DFT results

| formula | space group | system | method | remark | defect formation energy [eV] |
|---|---|---|---|---|---|
| ZrTiPd2Si4 | Pm | neutral Zr-on-Pd antisite (7-fold site), 32-atom cell, from the pure elements | r²SCAN | doubtful: it includes the strain energy of another functional's geometry | -0.5 |